trigonal As1 In2 Sb1(11-20) slab in No. 156, 6.7-Å-thick slab by PBEsol => E_surf 0.43 J/m2
orthorhombic Ge1 Si3 Sn2(100) slab in No. 44, hydrogen-terminated film, 6.2 Å thick by PBE => electron affinity (EA) 3.69 eV
monoclinic Ge1 Si10 Sn1 in No. 6 by PBEsol => average distance d_avg from Ge to the 4 nearest atoms 2.445 Å, average distance d_avg from Sn to the 4 nearest atoms 2.553 Å
tetragonal Ba1 Bi6 Sr1 in No. 123, Ca_{Ba}, 1-in-4 replacement by PBEsol => substitution energy E_sub 0.30 eV
monoclinic Al2 In1 N6 Sc1 Y2 in No. 12 by vdW-DF-C09 => harmonic average of the effective mass of holes over crystal directions 0.366 m_e
trigonal Mo1 N2 Ta1 in No. 164 by MS2 => near-Fermi-level density of states (DOS, window half-width ≈ 0.4 eV) 0.388 states/eV per atom
rhombohedral As1 B1 Bi1 In1 in No. 160, Se_{Bi}, 25% Se-doped by PBE (remark: doubtful) => near-Fermi-level density of states (DOS, window half-width ≈ 0.4 eV) 0.205 states/eV per atom
cubic Al3 B1 P4 in No. 215 by r2SCAN => computed bandgap energy 1.31 eV